Computed values

PET-MAD-S 1.6 (machine-learned potential) run on Zn2AsI (space group No. 156) finished: shear modulus (Hill average) = 16.93 GPa, Young's modulus (Hill average) = 42.71 GPa, elastic constant C11 = 83.98 GPa, elastic constant C12 = 30.55 GPa, elastic constant C13 = 6.85 GPa, elastic constant C33 = 39.80 GPa